DFT results

formula	space group	theory	result
BaIn₂Ge₆As₂	R-3m	DFT-r2SCAN	atomic volume 26 A^3/atom
Nd-Co-In compound NdCoIn₂	Pmma	DFT-r2SCAN	ρ_calc 7.95 g/cc; signed distance to the hull of all other phases (positive above) 118 meV per atom; DOS(EF) 0.62 per eV per atom